Simulation summary

r2SCAN meta-GGA gives the point defect Ru_Ge in alpha-quartz germanium dioxide (remark: this charge state isn't settled) a QTAIM charge of the Ru atom with the defect in the 0 charge state of 1.77 e.

HSE06 on r²SCAN geometries gives an O atom (neighbours Ga at 1.87 Å (which has 4 O), Ga at 1.88 Å (5 O), Zn at 1.99 Å (4 O); 2.63 Å from the defect) at interstitial H (charge 0; as H on metal; nearest metals Zn at 1.8 Å, Zn at 1.9 Å, Ga at 2.5 Å, Zn at 2.8 Å and Ga at 3.2 Å) in a-InGaZnO₄ cooled at a rate of 3 × 10¹² K/s (remark: a learned potential made the glass; the structure isn't a minimum in HSE06; this form is never the stable one in HSE06) a s-channel spin population in the atom's projector augmented-wave sphere of 0.003 electrons and an atomic p spin population (PAW sphere) of 0.057 electrons.

r²SCAN+rVV10 gives the etch step (*Si)2Ge(OH)2 + H2O(g) + H2O(g) → (*Si)Ge(OH)3 + *SiH + H2O(g) (H2O breaking the Ge-Si back bond, with a second H2O as the proton's relay; once the site has reacted with 1 H2O) on (100)-oriented Si₀.₅Ge₀.₅ with a 2×1 surface whose dimer atoms each carry one H (Ge center, neighbors before reaction O (1.79 Å), O (1.81 Å), Si (2.40 Å) and Si (2.41 Å), scission of the 2.40 Å bond, 1.22 nm² cell) (remark: its k-points omit Γ, so the gap may be too wide; one random arrangement of the alloy) a position of the slab's highest filled level prior to reaction, with the vacuum level set to zero of -5.09 eV, a slab conduction band minimum (CBM) including surface states, relative to vacuum, before reaction of -3.40 eV and a slab HOMO energy vs. vacuum after reaction, with any gas-phase product removed of -5.00 eV.

transition-state theory on ωB97M-V//PBE0-D3(BJ) gives the gas-phase reaction Be(OiPr)2 → BeH(OiPr) + Me2CO (remark: not checked against measurements; the saddle lies below the separated products) a log10(k∞/s⁻¹) at 200 °C of -4.7, a log10(k∞/s⁻¹) at 300 °C of -1.5 and a log10(k∞/s⁻¹) at 400 °C of 0.7.

transition-state theory on optB88-vdW//r²SCAN+rVV10 (no better than guessing on published processes) gives the initial uptake of PH3 with no inhibitor on bare (100)-oriented Ge substrate with p(2×2)-ordered buckled dimers vs. an a-SiO₂ substrate with 4.1 surface OH groups/nm² (10 Pa precursor partial pressure) (remark: r2SCAN+rVV10 missed its lab check on sticking probabilities; first steps on ideal surfaces, not a film's selectivity; one patch of a glass that a learned potential made; the limits are for a further step that takes 1 s or no time; the slab has a lower form; this approach missed its lab check on selectivity; uptake on bare Ge may be too low) a lower bound on log10 of the ratio of the uptake rate on bare Ge to that on SiO₂ at 400 °C of 9.2, a lower bound on log10 of the ratio of the uptake rate on bare Ge to that on SiO₂ at 500 °C of 6.4, a lower bound on log10 of the ratio of the uptake rate on bare Ge to that on SiO₂ at 600 °C of 4.2, an upper limit on the base-10 logarithm of the ratio of precursor uptake rates on bare germanium versus SiO₂ at 400 °C of 19.2, an upper limit on the base-10 logarithm of the ratio of precursor uptake rates on bare germanium versus SiO₂ at 500 °C of 16.8 and an upper limit on the base-10 logarithm of the ratio of precursor uptake rates on bare germanium versus SiO₂ at 600 °C of 15.0.

r²SCAN+rVV10 predicts that a free-standing α-PbO₂-type (Pbcn) TiO₂(100) slab with 8 cation layers (4.5 x 5.5 x 4.9 Å reference cell for hkl, uncovered surfaces) (remark: not checked against measurements) has a vertical distance from cation layer 1 to cation layer 2, counted from the surface and averaged over the upper and lower faces of 2.240 angstrom, a vertical distance from cation layer 2 to cation layer 3, counted from the surface and averaged over the upper and lower faces of 2.259 angstrom, a vertical distance from cation layer 3 to cation layer 4, counted from the surface and averaged over the upper and lower faces of 2.266 angstrom and a vertical distance from cation layer 4 to cation layer 5, counted from the surface and averaged over the upper and lower faces of 2.266 angstrom.

r2SCAN meta-GGA predicts that the (N_C + V_C) complex in 4H-silicon carbide (No. 186) (polytype 4H, defect charge +1, on two C sites with C–Si distances of 1.89 Å (×4) and 1.88–1.90 Å (×4), respectively) has a Si Bader charge (one atom, 1.0 Å from the defect center) of 1.86 e, a Si Bader charge (one atom, 2.3 Å from the defect center) of 2.06 e, a Si Bader charge (one atom, 2.4 Å from the defect center) of 2.77 e, a Si Bader charge (one atom, 2.5 Å from the defect center) of 2.78 e, a ⟨q_Bader⟩ over 2 C atoms at 2.5 Å from the defect centre of -2.63 e and a Si Bader charge (one atom, 2.6 Å from the defect center) of 2.00 e.

r²SCAN+rVV10 gives t-HfO₂:Sc (P42/nmc) with 18.8% Sc on the cation sublattice and 4.69% charge-compensating V_O on the O sublattice (σ = 0, single SQS configuration, Hf₂₆Sc₆O₆₁) (remark: not checked against measurements; the tetragonal cell is distorted, and is tetragonal only on average; nearer to cubic than to tetragonal) a K_VRH of 217 GPa and a Hill shear modulus, GH of 94 GPa.

r²SCAN+rVV10 predicts that the reaction Si-CH3 + H2 → Si-H + CH4 of one molecule with one Si-CH3 bond in hydrogenated amorphous silicon carbide (SiC:H) with 42% H (modelled as Si40C44H60) (at one 1.88 Å bond picked for a low transition state and for a low product, with the attacked Si bonded to 2 C and 2 Si, and the leaving C to 3 H and 1 Si at angles of 108°, 109° and 114° to the bond, in the product) (remark: the glass is a bond-switching model) has a distance of the molecule's attacking hydrogen atom from the attacked silicon atom of 1.49 angstrom.

PBE0-D3(BJ)//ωB97X-D3(BJ) predicts that gaseous CHCl=CHCl (name: (Z)-1,2-dichloroethylene) (remark: not checked against measurements) has an adiabatic electron affinity (anion optimises to a greatly stretched structure) of 0.09 eV and a vertical photodetachment energy of the anion (markedly stretched structure) of 2.73 eV.

HSE06 hybrid DFT predicts that defect complex of N_O and H near the interface of amorphous HfO₂ on amorphous In₃GaZn₂O₈ (distance from interface 1 into the amorphous In₃GaZn₂O₈: 6.4 Å) (remark: one site in one model; the passivant doesn't stay bonded at the defect) has a total spin moment in charge state +4 of 2 Bohr magnetons and a largest Hirshfeld atomic magnetic moment, on N, in charge state +4 of 1.07 Bohr magnetons.

detailed balance with unit sticking on rev-vdW-DF2 predicts that CH₃CCC(CH₃)O(ads) on NiAl(110) with Al/Ni termination (remark: this method missed its lab check on binding energies) has a log10 of the desorption rate constant in s⁻¹ at 200 °C of -8.1, a log10 of the desorption rate constant in s⁻¹ at 300 °C of -3.3 and a log10 of the desorption rate constant in s⁻¹ at 400 °C of 0.1.